| Crystal | Space group | System | Functional | 50% thermal conductivity accumulation frequency at 100 nm grain size [1/cm] | 90% thermal conductivity accumulation frequency at 100 nm grain size [1/cm] |
|---|---|---|---|---|---|
| GeSi2Se6 | C2/c | at 300 K | r2SCAN+rVV10 | 39 | 128 |
| tetragonal La2Zr2O5Se2 | I4/mmm, no. 139 | at a temperature of 300 K | r2SCAN | 84 | 294 |